First-principles data

Formula, Case, Method, Remark, Result
process CHFBr2(g) + e⁻ → CHBr2(g) + F⁺(g) + 2e⁻, -, ωB97M-V//ωB97X-D3(BJ), -, thermodynamic threshold (T = 0 K) 22.06 eV
amorphous indium gallium oxide with an atomic In:Ga ratio of 1:5, "O atom (bonded to 3 Ga; 3.62 Å from the defect) at an O vacancy holding one H (charge -1; as H on metal; the missing O was bonded to 3 Ga; nearest metals Ga at 1.9 Å, Ga at 2.0 Å, Ga at 2.6 Å, Ga at 3.2 Å and Ga at 3.4 Å)", HSE06 on r2SCAN geometries, "such values missed their lab check; a learned potential made the glass; metals trap two of the electrons, and in HSE06 such forms are almost never as stable as charge +1", electric quadrupole coupling constant C_Q of the O-17 nucleus 6.47 MHz
CO(ads) on Co(0001), -, detailed balance with unit sticking on r2SCAN+rVV10//rev-vdW-DF2, the same calculation in rev-vdW-DF2 missed its lab check on binding energies, log₁₀ of the desorption rate coefficient in s⁻¹ at 200 °C -1.8; log₁₀ of the desorption rate coefficient in s⁻¹ at 300 °C 1.2; log₁₀ of the desorption rate coefficient in s⁻¹ at 400 °C 3.3
reaction Ru(C2H5)Cp(CO)2* → Ru(C2H5)(CO)2* + (Cp)* on Ru(10-15), -, harmonic transition-state theory on r2SCAN+rVV10//rev-vdW-DF2, "the same calculation in rev-vdW-DF2 missed its lab check on barriers; an earlier saddle may be higher; only an estimate, as no saddle converged", log10 of the forward rate constant in s⁻¹ at 200 °C 6.2; log10 of the forward rate constant in s⁻¹ at 300 °C 7.5; log10 of the forward rate constant in s⁻¹ at 400 °C 8.4; log10 of the backward rate constant in site⁻¹ s⁻¹ at 300 °C and unit coverages -12.5; log10 of the reaction probability per gas-surface collision at 300 °C 0.0